First-principles data

Crystal & Symmetry & Method & Result \\
\hline
Ni3Pt2 & I4/mmm & r²SCAN & interband contribution to ε$_{2}$ at 3 eV 11; interband contribution to ε$_{2}$ at 5 eV 5.3 \\
Pd2CuIn3 & P4/mmm & r²SCAN & interband contribution to ε$_{2}$ at 3 eV 7.9; interband contribution to ε$_{2}$ at 5 eV 7.4 \\
Y-Co-Ni compound Y$_{2}$Co$_{3}$Ni & R$\bar{3}$m & r²SCAN & interband contribution to ε$_{2}$ at 0.5 eV 47; interband contribution to ε$_{2}$ at 0.75 eV 53; interband contribution to ε$_{2}$ at 1 eV 53; interband contribution to ε$_{2}$ at 1.25 eV 43; interband contribution to ε$_{2}$ at 1.5 eV 32; interband contribution to ε$_{2}$ at 2 eV 20 \\
calcium cobalt ruthenium silicide (Ca$_{2}$CoRu$_{3}$Si$_{4}$) & P$\bar{4}$m2 & r²SCAN & interband contribution to ε$_{2}$ at 0.5 eV 40; interband contribution to ε$_{2}$ at 0.75 eV 33; interband contribution to ε$_{2}$ at 1 eV 35; interband contribution to ε$_{2}$ at 1.25 eV 20; interband contribution to ε$_{2}$ at 1.5 eV 17; interband contribution to ε$_{2}$ at 2 eV 15 \\